DFT results

Compound & Space group & System & Theory & Remark & Result \\
\hline
adsorbate-free Si(100) with tilted dimers in a p(2×2) arrangement & - & band of the skeletal bend at N bonded to two C, Hf and Si (mixed with the skeletal bend at Si bonded to N and three Si; Hf-N stretch of N bonded to two C, Hf and Si; one mode per cell) at the reacting site after the step Hf(NEtMe)4 → Hf(NEtMe)3* + NEtMe*, 1.2 nm² cell & DFT-PBEsol & the product may have lower forms & band position (harmonic approximation) 478 cm-1 \\
monoclinic HfO$_2$ & - & Ni$_{\mathrm{i}}$ center, charge +1, spin 1/2, about Ci symmetry, nucleus: O with 1 Ni at 1.99 Å and 3 Hf at 2.11 to 2.16 Å, 1.99 Å from the atom with the most spin, mean of 2 alike & DFT-HSE06 & - & p-projected spin magnetization within the atom's PAW sphere 0.028 electrons \\
[Ga(C$_5$H$_7$O$_2$)(OH)(H$_2$O)$_3$]+ (solvent: water) & - & octahedral, singlet, ligand bound by 2 carbonyl O; ligand, in any protonation state: acetylacetonate & ωB97M-V/SMD//B3LYP-D4 with no outer waters & - & Ga partial atomic charge (IAO) 1.32 e; intrinsic atomic orbital charge on the acetylacetonate ligand -0.37 e; sum of IAO atomic charges over the OH ligand -0.56 e; average H2O ligand charge (IAO) 0.21 e; partial charge on the most positive H atom from intrinsic atomic orbital analysis 0.442 e \\
a bilayer of WSSe (S-W-Se from the bottom) on WSSe (Se-W-S from the bottom) in AbA BcB stacking & - & sites lettered from the bottom, anions in capitals & HSE06-D3(BJ) on r²SCAN+rVV10 geometries & not checked against measurements & electrostatic potential difference (vacuum above minus vacuum below) -57.0 mV \\
O vacancy with added 2 H near the interface of Al2O3 on Si(001) & - & 0.2 Å into the amorphous Al2O3 from interface 1, the upper (001) face of Si against Al2O3 & DFT-HSE06 & one site in one model; the passivant doesn't stay bonded at the defect; includes a wider rearrangement of the stack; its depth differs with its charge; this method missed its lab check & +2/0 trap level above the silicon valence band edge 0.21 eV \\
compacted SiO$_2$ glass & - & one Ne atom, at one cell's bottleneck, in a ring of 10 Si and 10 O atoms, centred 1.84 Å from the nearest atom of the undisturbed glass, closest contact Ne to O 2.28 Å, at the transition state & r²SCAN+rVV10 & the glass is a bond-switching model & highest harmonic frequency of the guest (host atoms fixed) 340 cm-1; guest harm. vib. freq. (2nd highest, glass fixed) 170 cm-1 \\
GaN & P63mc & ordered alloy with Al on 1 of 6 Ga sites, wurtzite structure, neutral Ga5AlN6 cell of symmetry P31m, in shear on (10-10) along [-12-10], other stresses relaxed & DFT-PBEsol & - & Cauchy shear stress τ under 21% shear deformation 17.9 GPa; Cauchy shear stress τ under 24.5% shear deformation 18.9 GPa; Cauchy shear stress τ under 28% shear deformation 18.9 GPa; Cauchy shear stress τ under 29.8% shear deformation 18.7 GPa; Cauchy shear stress τ under 31.5% shear deformation 18.1 GPa \\
Na$_2$Si$_2$O$_5$ glass & - & reaction Na-O + H2O → Na-OH + H-O of one molecule with one Na-O bond, at one 2.2 Å bond picked for a low transition state and for a low product, with the attacked Na bonded to 3 O, and the leaving O to 1 Si and 2 Na at angles of 87° and 145° to the bond & PBE0-D3(BJ) on r²SCAN+rVV10 geometries & a learned potential made the glass; the product is barely a minimum & calculated electronic gap of the cell at k = 0 in the transition state (TS) 6.14 eV; calculated product-state energy gap of the cell at the Gamma point 6.08 eV \\
breakdown of COH already adsorbed on Si-terminated Mo$_5$Si$_3$(110) into OH* and adsorbed C & - & - & harmonic transition-state theory on optB88-vdW//rev-vdW-DF2 & the same calculation in rev-vdW-DF2 missed its lab check on barriers & log10(k$_1$/s⁻¹), forward step, T = 200 °C 0.4; log10(k$_1$/s⁻¹), forward step, T = 300 °C 2.5; log10(k$_1$/s⁻¹), forward step, T = 400 °C 4.0; log10 of the reverse rate coefficient in s⁻¹ per surface site at 300 °C, for unit coverages of the reacting species 0.0 \\
amorphous phase of In-Ga-Zn-O with 2:2:1 cation stoichiometry & - & O atom (neighbours Zn at 1.96 Å (which has 4 O), In at 2.04 Å (6 O), In at 2.23 Å (5 O); 2.63 Å from the defect) at interstitial H (charge -1; as H on metal; nearest metals In at 1.8 Å, In at 2.1 Å, Ga at 3.3 Å, Zn at 3.4 Å and In at 3.6 Å) & LAK on r²SCAN geometries & such values missed their lab check; a learned potential made the glass; usually not the lowest form at this charge & ¹⁷O quadrupole coupling constant (C_Q) 5.44 MHz; quadrupole asymmetry parameter η 0.66 \\
low-density a-InGaZnO$_4$ model with ρ = 4.75 g·cm⁻³ & - & Ga atom (neighbours O at 1.83, 1.86, 1.86 and 1.86 Å; nearest metal In at 2.99 Å; 4.88 Å from the defect) at an O vacancy (charge +1; the missing O was bonded to 2 In and 1 Ga; nearest metals In at 1.8 Å, Ga at 2.0 Å, Zn at 3.0 Å, In at 3.1 Å and Ga at 3.4 Å) & LAK on r²SCAN geometries & not checked against measurements; a learned potential made the glass; the isotropic part lacks core polarization; this form is never the stable one in HSE06 & A$_{iso}$(⁶⁹Ga) 22.3 MHz; principal hyperfine parameter A$_{ii}$(⁶⁹Ga), smallest by absolute value 20.1 MHz; intermediate-magnitude principal value of the ⁶⁹Ga hyperfine tensor 20.5 MHz; gallium-69 principal hyperfine parameter A of largest magnitude 26.3 MHz \\
gaseous GeCl3(OCH2CF3)⁻ & - & doublet, anion of: trichloro(2,2,2-trifluoroethoxy)germane & ωB97X-D3(BJ) & - & highest Hirshfeld spin population among the chlorine atoms 0.23; Hirshfeld spin population on the 2,2,2-trifluoroethoxo ligand 0.03 \\
elementary step TiBr₄* + AlCl₃* → AlBrCl₃* + TiBr₃* on the Al-terminated (110) surface of γ-TiAl & - & - & harmonic transition-state theory on r²SCAN+rVV10//rev-vdW-DF2 & the same calculation in rev-vdW-DF2 missed its lab check on barriers; the energy of spin polarization is rev-vdW-DF2's; close to its periodic image, so may depend on the cell's size; the slab's lower magnetic state isn't used; further bonds break past the saddle & log10 of the reverse rate coefficient in s⁻¹ per surface site at 300 °C, for unit coverages of the reacting species 9.5 \\
SiFCH$_3$* dissociation to CH$_3$* + SiF* on Si-terminated TiSi$_2$ (C54) (111) & - & - & rev-vdW-DF2 & this method missed its lab check; the surface itself rearranges & activation energy (E$_a$) relative to the adsorbed reactant state 1.43 eV \\
cassiterite (SnO$_2$) & - & Cu$_{\mathrm{i}}$ center & r²SCAN with HSE06 band edges & a lower state may be missing & zero-phonon line energy E$_{ZPL}$ for capture of a hole by the defect with charge +1 2.21 eV; E$_{rel}$ (h⁺ capture at q = +1) 0.86 eV; average phonon energy for hole capture in charge state +1 53 meV; lower-bound estimate of the Huang–Rhys parameter S for hole trapping in charge state +1 16.2; classical hole capture barrier (q = +1) 0.53 eV; PL FWHM (300 K, hole capture, initial charge +1) 0.57 eV \\
amorphous phase of In-Ga-Zn-O with 1:1:2 cation stoichiometry & - & Zn atom (bonded to 3 O; to 4 O without the defect; 3.28 Å from the defect) at interstitial H (charge -1; as a hydroxyl; nearest metals Ga at 2.5 Å, Zn at 2.8 Å, In at 2.9 Å, Ga at 3.0 Å and Zn at 3.3 Å) & LAK on r²SCAN geometries & such values missed their lab check; a learned potential made the glass; metals trap two of the electrons, and in HSE06 such forms are almost never as stable as charge +1; includes a lasting rearrangement of the glass & zinc-67 quadrupolar coupling C_Q 21.7 MHz \\
amorphous In-Zn oxide (In:Zn = 1:5) & - & O atom (bonded to 1 In and 3 Zn; to 2 In and 3 Zn without the defect; 3.92 Å from the defect) at interstitial H (charge +1; as a hydroxyl; nearest metals Zn at 2.4 Å, Zn at 2.5 Å, Zn at 2.6 Å, Zn at 2.6 Å and Zn at 2.7 Å) & LAK on r²SCAN geometries & such values missed their lab check; a learned potential made the glass; includes a lasting rearrangement of the glass & ¹⁷O quadrupole coupling constant (C_Q) 2.20 MHz \\
hydroxylated monoclinic ZrO2(-111), with 4.5 bridging OH per nm² & - & reaction O-H* + Ru(EtCp)2 → O-Ru(EtCp)* + EtCpH (Ru(EtCp)2 = bis(ethylcyclopentadienyl)ruthenium) at a full inhibitor layer of trimethoxy(propyl)silane (bound by Si(nPr)(OMe)3 + H* → SiC5H13O2* + CH4O; 2.3 per nm²), less one molecule per cell,, 1.33 nm² cell, gas at 10 Pa & transition-state theory on r²SCAN+rVV10 & not checked against measurements; with estimated vibrations & log10(r$_{net}$ / s⁻¹) per site at 150 °C, competing reactions neglected -23.5; log10(r$_{net}$ / s⁻¹) per site at 250 °C, competing reactions neglected -19.3; log10(r$_{net}$ / s⁻¹) per site at 350 °C, competing reactions neglected -16.5 \\
pristine Cu(111) & - & HfI4 adsorbed on a full inhibitor layer of 3-hexyne (bound by hexyne → C6H9* + ½ H2; 2.7 per nm²), less one molecule per cell,, 1.48 nm² cell & optB88-vdW//r²SCAN+rVV10 & not checked against measurements; the inhibitors move aside, over an unknown barrier & energy change on adsorption of the intact molecule (negative if bound) -2.21 eV \\
ferroelectric Pca2_1 Hf$_{0.5}$Zr$_{0.5}$O$_2$(001) film sandwiched between Ru(0001) electrodes under short-circuit conditions & - & 8 cation planes thick, ordered alloy, hcp Ru strained to fit the film, abrupt single-domain model, polarization counted from cubic fluorite, planes counted from the interface that the polarization points away from & r²SCAN+rVV10 & not checked against measurements; the electrode is strained by up to 5.9% & local density of states at the Fermi energy in cation plane 1 0.059 per eV per cation; local density of states at the Fermi energy in cation plane 2 0.0032 per eV per cation; local density of states at the Fermi energy in cation plane 3 0.00021 per eV per cation; local density of states at the Fermi energy in cation plane 4 1.8e-05 per eV per cation; local density of states at the Fermi energy in cation plane 5 5.1e-05 per eV per cation; local density of states at the Fermi energy in cation plane 6 0.00058 per eV per cation \\
a 4-atom Cu cluster on Co(0001) & - & lowest flat-lying form & RPBE & - & minimum Cu–Cu distance within the cluster 2.52 Å; shortest interatomic distance to Co in the surface 2.46 Å; Q$_{Bader}$ of the cluster -0.07 e; net Hirshfeld spin moment of the cluster 0.4 μB; cluster–support adhesion energy, E$_{adh}$ (gas-phase cluster fixed in the adsorbed geometry as reference, positive for binding) 5.59 eV \\
bare Mo(110) & - & Si atom (in C5H15N2Si; bonded to 2 N and C, and to 2 Mo of the surface) of reacted SiMe2(NMe2)2 (split into C5H15N2Si (on Mo) and CH3 (on Mo)), coverage 0.89 per nm² & RPBE ΔSCF on r²SCAN+rVV10 geometries & not checked against measurements; other products may be lower & core-level Si 2p3/2 binding-energy shift (relative to Si bonded to 2 N and 2 C in gaseous SiMe2(NMe2)2, after adding the adsorbate-free surface's work function) -1.09 eV \\
interstitial H near the interface of amorphous Al2O3 on amorphous InGa3Zn2O8 & - & 0.1 Å into the amorphous InGa3Zn2O8 from interface 2, bonded to 1 O at charge +1, bonded to 1 Ga + 1 In at charge -1, Fermi level at the VBM of amorphous InGa3Zn2O8, against H2 molecules & DFT-r2SCAN & one site in one model; not checked against measurements & ΔH$_f$ (q = -1) 3.13 eV \\
clean Si(001)-(2×1) & - & reaction SiH4(g) → SiH3* + H* (dissociative adsorption; SiH3 goes to the Ge atom and H to the Si atom) at the two atoms of one dimer (bare Si and bare Ge), 2.36 nm² cell & HSE06-D3(BJ)//r²SCAN+rVV10 & not checked against measurements & precursor-state adsorption energy before reaction (negative = bound) -0.61 eV; reaction energy ΔE, separated reactants → product -2.01 eV \\
4H-SiC & P63mc & Zn on Si's site, 4H polytype, hexagonal (h) Si site, charge -2, no free-carrier scattering, averaged over directions & HSE06 (partly with r²SCAN force constants) + T-matrix and Boltzmann transport & the same calculation in r2SCAN missed its lab check on dopants that give free carriers; the defect's scattering is probably a little low; from a small supercell, whose images affect the defect strongly & lattice heat conductivity for 1 × 10¹⁷ defects per cubic centimetre at 300 K 469 W/m·K; lattice thermal conductivity κ$_L$ (300 K, 1e18 defects/cm³) 449 W/m·K; κ$_{lat}$(300 K) at a defect concentration of 1×10¹⁹ cm⁻³ 366 W/m·K; phonon thermal conductivity at 300 K and a defect density of 1 × 10²⁰ cm⁻³ 213 W/m·K; κ$_L$ at 300 K with 1 × 10²¹ defects/cm³ 94.8 W/m·K \\
zinc blende GaAs & F-43m & H$_{\mathrm{i}}$–V$_{\mathrm{As}}$ pair, charge +1, spin 1/2, about Cs symmetry, nucleus: Ga with 3 As at 2.46 to 2.48 Å and 1 H at 2.79 Å, with the most spin & DFT-HSE06 & this charge is never the stable one; the isotropic part lacks core polarization & A$_{iso}$(⁶⁹Ga) 1626 MHz; dipolar hyperfine coupling T(⁶⁹Ga) (A∥ = A$_{iso}$ + 2T) 71.6 MHz \\
diamond (C) & - & Ru$_{\mathrm{C}}$ center, net spin 1 μB at charge +1 and 0 μB at charge 0 & DD-r²SCAN & such barriers missed their lab check, and real ones can be far lower & classical hole trapping barrier from configuration-coordinate potential energy curves, defect charge 0 before capture 0.23 eV; Marcus activation energy for hole capture by the defect in charge state 0 0.12 eV \\
interstitial O in amorphous In-Ga-O with an In/Ga atomic ratio of 2/1 & - & at a site where it rests at charge 0 as a peroxide ion, with O bonded to Ga at 1.86 Å, In at 2.17 Å, and O bonded to In at 2.22 Å, In at 2.52 Å & DFT-HSE06 & a learned potential made the glass; not checked against measurements, and a related check on crystals missed; a single hole may be bound too weakly; one site in one model; includes a lasting rearrangement of the glass; a lower form of another sort isn't counted & correlation energy U including structural relaxation -1.33 eV \\
TiO$_2$ in its rutile form & - & (110) film at +2% biaxial strain, space group Ima2, the ideal rutile cell's axes a ≤ b, single domain at 0 K and fixed strain & DFT-PBEsol & the same calculation in r2SCAN+rVV10 missed its lab check; functionals disagree on how polar it is; the cell is polar, so this may be a frozen ferroelectric's response; undoped rutile TiO2 comes out much too soft & smallest principal static dielectric constant ε$_s$,min 147; intermediate principal static dielectric constant 173; largest principal static dielectric constant 690 \\
F-43m phase of InAs with Si-for-As substitution at 6.25% of the As positions (doping level 1.1×10²¹ cm⁻³) & - & periodic array of neutral dopants, at the undoped r2SCAN+rVV10 lattice, no spin-orbit coupling & HSE06 on r²SCAN geometries & not checked against measurements & p/N$_A$ 1; calculated forbidden energy gap of the dopant-free host 0.377 eV \\
amorphous phase of In-Ga-Zn-O with 4:2:3 cation stoichiometry & - & In atom (with a share of the trapped electrons; neighbours O at 2.07, 2.21, 2.31 and 2.37 Å; nearest metal In at 2.75 Å; 5.71 Å from the defect) at interstitial H (charge -1; as a hydroxyl; nearest metals In at 2.6 Å, In at 2.7 Å, In at 3.0 Å, Zn at 3.0 Å and In at 3.2 Å) & LAK ΔSCF on r²SCAN geometries & not checked against measurements; a learned potential made the glass; metals trap two of the electrons, and in HSE06 such forms are almost never as stable as charge +1; without the cell's charged background, about 0.2 eV higher per unit of positive charge & In 3d chemical shift in binding energy, referenced to the average of all In sites in the defect-free film -0.23 eV \\
an isolated pair of neutral Sc and W atoms & - & lowest electronic state found, head-on collision, by centre-of-mass energy & scalar-relativistic LDA & not checked against measurements & internuclear separation at closest approach for E = 300 eV 0.836 Å; internuclear separation at closest approach for E = 1000 eV 0.615 Å; internuclear separation at closest approach for E = 3000 eV 0.4396 Å \\